Calculations on the band of the O-H stretch of OH bonded to Al (one mode per cell) at the reacting site after the step Al-O-H* + HfCl4 → Al-O-HfCl3* + HCl (earlier: AlMe3 monomer binds at O-H and loses Me as CH4, then H2O replaces the grafted group's Me with OH, releasing CH4 (twice)) on α-cristobalite SiO2(101) with 4.9 single silanols per nm² (1.6 nm² cell) with GGA-PBEsol (remark: such values missed their lab check in r2SCAN+rVV10; the product may have lower forms) yield a harmonic vibrational wavenumber ν̃ of 3780 cm^-1.